Relaxed structures from a DFT study of interstitial Cu at the In core of the Lomer edge dislocation in InP (F-43m)

They can include metastable forms and reference structures, such as a clean host or a free molecule. Learned potentials proposed many of the starting structures, and made any amorphous part.

The defect in the dipole's cell (CuIn280P280, charge +1), relaxed in r2SCAN:
561
Lattice="20.6708 -20.9767 -2.0937 20.6722 20.9767 2.0832 0 0 16.707" pbc="T T T"
In 20.699 -18.763 -0.005
P 22.863 -17.259 -0.006
P 18.728 -17.208 -0.005
In 21.261 -12.773 -0.005
In 25.395 -12.796 -0.007
In 17.205 -12.645 -0.004
In 13.131 -12.448 -0.003
P 23.345 -11.261 -0.006
P 27.552 -11.342 -0.007
P 19.282 -11.202 -0.004
P 11.021 -11.097 -0.003
P 15.229 -11.096 -0.002
In 8.947 -6.926 0.001
In 13.084 -6.912 -0.001
In 17.188 -6.834 -0.003
In 21.202 -6.742 -0.006
In 25.357 -6.734 -0.007
In 29.581 -6.648 -0.008
In 33.8 -6.649 -0.009
P 11.007 -5.523 0
P 6.925 -5.447 -0.001
P 15.107 -5.434 -0.004
P 19.125 -5.23 -0.006
P 23.237 -5.226 -0.006
P 27.414 -5.174 -0.007
P 35.967 -5.175 -0.009
P 31.691 -5.058 -0.008
In 12.439 -1.236 -0.022
In 5.669 -0.875 -0.018
In 16.341 -0.852 -0.007
In 1.546 -0.775 -0.002
In 20.485 -0.769 -0.006
In 24.689 -0.735 -0.006
In 38.692 -0.736 -0.01
In 28.969 -0.645 -0.007
In 34.415 -0.646 -0.009
P 20.222 -20.207 2.083
In 23.121 -15.783 2.084
In 19 -15.742 2.084
P 25.275 -14.305 2.084
P 21.11 -14.25 2.083
P 17.116 -14.079 2.084
In 19.295 -9.755 2.084
In 23.363 -9.759 2.083
In 27.547 -9.791 2.083
In 11.022 -9.697 2.086
In 15.215 -9.691 2.085
P 8.92 -8.33 2.086
P 13.116 -8.319 2.085
P 17.27 -8.254 2.084
P 25.45 -8.254 2.082
P 21.313 -8.22 2.083
P 29.62 -8.203 2.081
In 11.067 -4.119 2.086
In 7.044 -4.035 2.086
In 14.995 -4.021 2.085
In 18.906 -3.77 2.083
In 23.019 -3.74 2.082
In 27.263 -3.661 2.081
In 36.118 -3.663 2.079
In 31.691 -3.508 2.08
P 9.065 -2.58 2.085
P 12.989 -2.557 2.086
P 5.237 -2.299 2.087
P 16.796 -2.28 2.084
P 20.884 -2.222 2.083
P 25.048 -2.207 2.082
P 38.333 -2.207 2.079
P 29.364 -2.114 2.081
P 34.019 -2.114 2.08
Cu 8.292 -0.41 2.087
In 13.576 2.001 2.085
In 4.199 2.166 2.088
In 8.565 2.227 2.086
In 17.843 2.182 2.083
In 22.017 2.213 2.083
In 26.105 2.251 2.082
In 37.282 2.252 2.079
In 29.918 2.761 2.081
In 33.47 2.76 2.08
P 11.052 3.267 2.086
P 6.436 3.644 2.087
P 15.595 3.62 2.085
P 19.86 3.719 2.084
P 23.989 3.767 2.083
P 27.81 4.073 2.081
P 35.577 4.073 2.08
P 31.694 4.474 2.08
In 8.944 8.027 2.086
In 13.102 8.024 2.085
In 17.319 8.175 2.084
In 21.452 8.2 2.083
In 25.506 8.328 2.082
In 29.583 8.527 2.081
P 11.023 9.614 2.086
P 15.163 9.634 2.085
P 19.368 9.713 2.083
P 23.431 9.772 2.082
P 27.483 9.877 2.081
In 25.515 14.133 2.082
In 17.352 14.239 2.084
In 21.503 14.227 2.082
P 19.472 15.748 2.083
P 23.579 15.739 2.08
In 20.7 -18.763 4.172
P 22.861 -17.26 4.171
P 18.728 -17.208 4.172
In 21.261 -12.774 4.172
In 25.394 -12.798 4.174
In 17.205 -12.645 4.172
In 13.131 -12.449 4.173
P 23.345 -11.261 4.172
P 27.552 -11.343 4.171
P 19.282 -11.202 4.172
P 11.021 -11.097 4.175
P 15.229 -11.096 4.171
In 8.947 -6.926 4.171
In 13.084 -6.912 4.171
In 17.188 -6.834 4.172
In 21.202 -6.743 4.172
In 25.357 -6.734 4.171
In 29.581 -6.648 4.17
In 33.8 -6.649 4.169
P 11.007 -5.523 4.171
P 6.925 -5.447 4.173
P 15.107 -5.434 4.174
P 19.125 -5.23 4.173
P 23.237 -5.225 4.171
P 27.414 -5.174 4.17
P 35.967 -5.175 4.168
P 31.691 -5.058 4.169
In 12.439 -1.236 4.194
In 5.669 -0.875 4.192
In 16.341 -0.852 4.176
In 1.546 -0.775 4.178
In 20.484 -0.769 4.172
In 24.689 -0.735 4.171
In 38.692 -0.736 4.167
In 28.969 -0.645 4.169
In 34.415 -0.646 4.168
P 7.902 0.617 4.152
P 14.125 0.622 4.181
P 3.735 0.736 4.18
P 18.299 0.739 4.173
P 22.488 0.769 4.171
P 26.702 0.829 4.17
P 36.683 0.831 4.167
P 30.577 1.379 4.169
P 32.809 1.379 4.169
In 11.031 4.847 4.189
In 6.652 5.128 4.189
In 15.396 5.11 4.176
In 19.594 5.193 4.173
In 23.714 5.232 4.171
In 27.697 5.507 4.17
In 35.69 5.508 4.168
In 31.693 5.827 4.169
P 8.919 6.459 4.177
P 13.134 6.459 4.176
P 17.438 6.667 4.173
P 21.606 6.726 4.172
P 25.598 6.896 4.17
P 29.588 7.136 4.169
P 33.798 7.137 4.168
In 11.021 11.177 4.176
In 15.165 11.183 4.174
In 19.347 11.213 4.173
In 23.413 11.215 4.171
In 27.494 11.277 4.17
P 17.261 12.72 4.173
P 25.439 12.715 4.17
P 13.092 12.774 4.174
P 21.396 12.752 4.171
In 19.686 17.232 4.172
In 23.792 17.193 4.171
P 21.822 18.75 4.171
In 9.707 -1.239 4.3
P 20.228 -20.208 6.26
In 23.123 -15.784 6.26
In 19.001 -15.742 6.26
P 21.111 -14.251 6.259
P 25.283 -14.317 6.256
P 17.117 -14.079 6.26
In 19.296 -9.755 6.26
In 23.364 -9.76 6.261
In 27.547 -9.793 6.26
In 11.021 -9.694 6.262
In 15.215 -9.691 6.258
P 8.921 -8.324 6.262
P 13.117 -8.319 6.257
P 17.271 -8.254 6.26
P 25.45 -8.255 6.259
P 21.314 -8.221 6.26
P 29.62 -8.203 6.258
In 11.023 -4.14 6.278
In 7.037 -4.042 6.265
In 14.993 -4.025 6.267
In 18.904 -3.769 6.261
In 23.019 -3.74 6.26
In 27.263 -3.66 6.258
In 36.119 -3.662 6.256
In 31.691 -3.507 6.257
P 9.053 -2.609 6.312
P 12.976 -2.594 6.278
P 5.239 -2.297 6.279
P 16.793 -2.283 6.264
P 20.884 -2.222 6.261
P 25.048 -2.206 6.259
P 38.334 -2.206 6.256
P 29.364 -2.114 6.258
P 34.02 -2.114 6.257
In 8.543 2.041 6.275
In 13.557 2.013 6.269
In 4.208 2.18 6.268
In 17.84 2.182 6.262
In 22.016 2.213 6.26
In 26.105 2.251 6.259
In 37.282 2.252 6.255
In 29.918 2.761 6.257
In 33.469 2.761 6.257
P 11.036 3.222 6.257
P 6.467 3.602 6.254
P 15.592 3.617 6.263
P 19.859 3.718 6.261
P 23.988 3.767 6.259
P 27.81 4.073 6.258
P 35.577 4.073 6.256
P 31.694 4.474 6.257
In 8.943 8.024 6.269
In 13.102 8.022 6.268
In 17.319 8.174 6.262
In 21.452 8.2 6.26
In 25.506 8.328 6.259
In 29.583 8.527 6.258
P 11.022 9.613 6.264
P 15.163 9.633 6.263
P 19.368 9.713 6.261
P 23.431 9.772 6.26
P 27.482 9.877 6.259
In 25.515 14.133 6.258
In 17.352 14.239 6.262
In 21.503 14.227 6.261
P 19.472 15.749 6.261
P 23.579 15.739 6.262
In 20.699 -18.762 8.348
P 22.859 -17.26 8.348
P 18.727 -17.208 8.349
In 21.262 -12.774 8.347
In 25.399 -12.808 8.347
In 17.207 -12.645 8.348
In 13.132 -12.447 8.349
P 23.35 -11.267 8.347
P 27.553 -11.347 8.346
P 19.283 -11.203 8.348
P 11.021 -11.096 8.35
P 15.231 -11.096 8.346
In 21.204 -6.742 8.348
In 25.358 -6.734 8.347
In 29.582 -6.647 8.346
In 33.801 -6.648 8.345
P 19.128 -5.23 8.349
P 23.238 -5.225 8.348
P 27.415 -5.173 8.346
P 35.969 -5.174 8.345
P 31.692 -5.058 8.346
In 20.481 -0.768 8.349
In 24.688 -0.735 8.348
In 38.697 -0.735 8.344
In 28.968 -0.645 8.346
In 34.417 -0.645 8.345
P 7.94 0.619 8.34
P 18.294 0.737 8.349
P 22.487 0.768 8.348
P 26.701 0.829 8.347
P 36.686 0.83 8.344
P 30.577 1.379 8.346
P 32.81 1.379 8.346
In 19.593 5.192 8.349
In 23.714 5.232 8.348
In 27.697 5.506 8.346
In 35.69 5.508 8.345
In 31.694 5.827 8.345
P 17.436 6.666 8.35
P 21.605 6.725 8.348
P 25.597 6.895 8.347
P 29.588 7.136 8.346
P 33.799 7.137 8.345
In 23.415 11.218 8.348
In 27.496 11.281 8.346
P 25.441 12.718 8.348
In 19.689 17.234 8.35
In 8.947 -6.926 8.354
In 13.098 -6.924 8.353
In 17.194 -6.837 8.351
P 11.022 -5.549 8.359
P 6.927 -5.445 8.358
P 15.114 -5.44 8.354
In 9.66 -1.219 8.37
In 12.398 -1.225 8.356
In 1.562 -0.768 8.354
In 5.722 -0.847 8.354
In 16.327 -0.848 8.351
P 14.112 0.616 8.352
P 3.753 0.734 8.353
In 11.023 4.816 8.359
In 6.657 5.101 8.35
In 15.393 5.108 8.353
P 8.919 6.446 8.351
P 13.125 6.447 8.35
In 11.021 11.176 8.353
In 15.165 11.183 8.352
In 19.348 11.214 8.35
P 17.262 12.721 8.351
P 13.092 12.773 8.351
P 21.398 12.753 8.35
In 23.796 17.198 8.352
P 21.825 18.753 8.351
P 20.228 -20.208 10.437
In 23.122 -15.784 10.435
In 19 -15.741 10.437
P 25.283 -14.317 10.438
P 21.11 -14.25 10.436
P 17.116 -14.077 10.438
In 19.3 -9.758 10.437
In 23.365 -9.76 10.434
In 27.548 -9.793 10.433
In 11.022 -9.696 10.439
In 15.222 -9.698 10.438
P 8.919 -8.331 10.44
P 13.124 -8.331 10.438
P 17.275 -8.258 10.438
P 25.451 -8.255 10.434
P 21.316 -8.221 10.436
P 29.62 -8.203 10.434
In 11.023 -4.131 10.439
In 7.058 -4.02 10.44
In 14.986 -4.019 10.438
In 18.903 -3.767 10.437
In 23.019 -3.739 10.436
In 27.263 -3.66 10.435
In 36.121 -3.661 10.433
In 31.692 -3.507 10.434
P 9.07 -2.583 10.439
P 12.974 -2.583 10.439
P 5.254 -2.28 10.441
P 16.792 -2.282 10.438
P 20.883 -2.221 10.437
P 25.048 -2.206 10.436
P 38.338 -2.206 10.432
P 29.364 -2.114 10.435
P 34.021 -2.114 10.433
In 8.507 2.013 10.44
In 13.544 2.011 10.438
In 4.209 2.182 10.441
In 17.836 2.182 10.437
In 22.015 2.213 10.436
In 26.105 2.251 10.436
In 37.282 2.253 10.432
In 29.918 2.761 10.434
In 33.469 2.761 10.434
P 11.023 3.209 10.439
P 6.46 3.608 10.44
P 15.587 3.612 10.438
P 19.857 3.717 10.437
P 23.987 3.767 10.436
P 27.81 4.073 10.435
P 35.577 4.074 10.434
P 31.694 4.475 10.434
In 8.943 8.015 10.44
In 13.099 8.015 10.439
In 17.318 8.174 10.438
In 21.452 8.2 10.436
In 25.507 8.328 10.434
In 29.584 8.528 10.434
P 11.021 9.609 10.439
P 15.16 9.63 10.438
P 19.367 9.712 10.438
P 23.431 9.771 10.435
P 27.483 9.877 10.433
In 25.519 14.135 10.438
In 17.354 14.241 10.438
In 21.506 14.23 10.439
P 19.474 15.75 10.438
P 23.584 15.741 10.441
In 20.699 -18.762 12.524
P 22.86 -17.259 12.524
P 18.727 -17.208 12.525
In 21.261 -12.774 12.525
In 25.395 -12.798 12.52
In 17.206 -12.645 12.528
In 13.132 -12.447 12.528
P 23.345 -11.261 12.523
P 27.552 -11.343 12.522
P 19.283 -11.202 12.527
P 11.021 -11.096 12.528
P 15.23 -11.095 12.53
In 8.947 -6.926 12.526
In 13.098 -6.924 12.524
In 17.194 -6.837 12.525
In 21.205 -6.743 12.524
In 25.358 -6.734 12.523
In 29.582 -6.648 12.522
In 33.801 -6.648 12.521
P 11.022 -5.549 12.52
P 6.926 -5.445 12.522
P 15.114 -5.44 12.523
P 19.129 -5.231 12.524
P 23.238 -5.225 12.524
P 27.415 -5.173 12.523
P 35.969 -5.174 12.521
P 31.692 -5.058 12.522
In 9.66 -1.219 12.508
In 12.398 -1.225 12.522
In 1.562 -0.768 12.529
In 5.722 -0.847 12.528
In 16.327 -0.848 12.524
In 20.481 -0.768 12.525
In 24.688 -0.735 12.524
In 38.697 -0.735 12.52
In 28.968 -0.645 12.523
In 34.417 -0.645 12.522
P 7.94 0.619 12.54
P 14.112 0.616 12.524
P 3.753 0.734 12.529
P 18.294 0.736 12.525
P 22.487 0.768 12.524
P 26.701 0.829 12.524
P 36.686 0.83 12.521
P 30.577 1.379 12.522
P 32.81 1.379 12.522
In 11.023 4.816 12.52
In 6.657 5.101 12.53
In 15.393 5.108 12.524
In 19.593 5.192 12.525
In 23.714 5.233 12.524
In 27.697 5.508 12.523
In 35.69 5.509 12.521
In 31.694 5.829 12.522
P 8.919 6.446 12.528
P 13.125 6.446 12.527
P 17.436 6.666 12.525
P 21.605 6.726 12.525
P 25.598 6.896 12.524
P 29.588 7.137 12.523
P 33.799 7.139 12.522
In 11.021 11.175 12.525
In 15.165 11.183 12.525
In 19.347 11.213 12.525
In 23.413 11.215 12.524
In 27.494 11.276 12.523
P 17.262 12.72 12.526
P 25.439 12.714 12.524
P 13.093 12.773 12.526
P 21.397 12.752 12.525
In 19.695 17.236 12.525
In 23.813 17.21 12.524
P 21.832 18.755 12.525
P 20.221 -20.206 14.613
In 23.121 -15.783 14.611
In 19 -15.742 14.614
P 21.11 -14.25 14.614
P 25.275 -14.305 14.61
P 17.116 -14.079 14.616
In 19.296 -9.755 14.615
In 23.363 -9.759 14.612
In 27.547 -9.791 14.61
In 11.021 -9.694 14.616
In 15.215 -9.691 14.618
P 8.921 -8.324 14.618
P 13.117 -8.319 14.62
P 17.271 -8.254 14.616
P 25.45 -8.254 14.612
P 21.313 -8.22 14.613
P 29.62 -8.203 14.611
In 11.023 -4.14 14.6
In 7.037 -4.042 14.615
In 14.992 -4.025 14.61
In 18.905 -3.769 14.612
In 23.019 -3.74 14.612
In 27.263 -3.661 14.611
In 36.119 -3.662 14.609
In 31.691 -3.508 14.61
P 9.053 -2.609 14.565
P 12.976 -2.594 14.601
P 5.239 -2.297 14.603
P 16.793 -2.283 14.611
P 20.884 -2.222 14.613
P 25.048 -2.206 14.612
P 38.334 -2.206 14.608
P 29.364 -2.114 14.611
P 34.02 -2.114 14.61
In 8.543 2.041 14.605
In 13.557 2.013 14.607
In 4.208 2.18 14.615
In 17.84 2.182 14.612
In 22.016 2.213 14.613
In 26.105 2.251 14.612
In 37.282 2.253 14.609
In 29.918 2.761 14.611
In 33.47 2.761 14.61
P 11.036 3.222 14.621
P 6.467 3.602 14.627
P 15.592 3.617 14.613
P 19.859 3.718 14.613
P 23.988 3.767 14.613
P 27.81 4.073 14.611
P 35.577 4.074 14.61
P 31.694 4.475 14.61
In 8.943 8.023 14.61
In 13.102 8.022 14.61
In 17.319 8.174 14.613
In 21.452 8.2 14.613
In 25.507 8.328 14.613
In 29.584 8.528 14.612
P 11.022 9.613 14.614
P 15.163 9.633 14.613
P 19.368 9.712 14.614
P 23.431 9.771 14.613
P 27.483 9.877 14.614
In 25.519 14.135 14.609
In 17.354 14.24 14.614
In 21.506 14.23 14.611
P 19.474 15.75 14.613
P 23.584 15.741 14.608
In 9.707 -1.239 16.578
P 7.902 0.616 16.728
P 14.125 0.622 16.696
P 3.734 0.736 16.703
P 18.299 0.739 16.701
P 22.488 0.769 16.701
P 26.702 0.829 16.701
P 36.683 0.831 16.697
P 30.577 1.379 16.699
P 32.809 1.379 16.699
In 11.031 4.847 16.689
In 6.652 5.128 16.692
In 15.396 5.11 16.7
In 19.594 5.192 16.701
In 23.714 5.232 16.701
In 27.697 5.507 16.7
In 35.69 5.508 16.698
In 31.694 5.827 16.699
P 8.919 6.459 16.702
P 13.134 6.459 16.701
P 17.437 6.667 16.703
P 21.606 6.726 16.702
P 25.598 6.895 16.7
P 29.588 7.136 16.7
P 33.799 7.137 16.699
In 11.021 11.177 16.703
In 15.165 11.183 16.702
In 19.348 11.214 16.702
In 23.415 11.217 16.7
In 27.496 11.281 16.701
P 17.262 12.721 16.702
P 25.441 12.718 16.699
P 13.093 12.774 16.703
P 21.398 12.753 16.7
In 19.689 17.234 16.701
In 23.796 17.198 16.697
P 21.824 18.752 16.699
